First-principles data

With PBEsol, we obtain for MgZn₄S₅ in No. 160 an atomic volume of 19.8 Å3/atom. Calculations on CdAlS₂Cl in No. 10 (at a pressure of 3 GPa) with PBEsol+D3(BJ) yield an atomic volume of 20.3 Å3/atom. With r2SCAN, we obtain for MnCuCo₂Pt₂Ni₂ in No. 123 an atomic volume of 12.5 Å3/atom. Calculations on Ge₂SeTe in No. 123 (at a pressure of 2 GPa) with AM05 yield an atomic volume of 23.1 Å3/atom.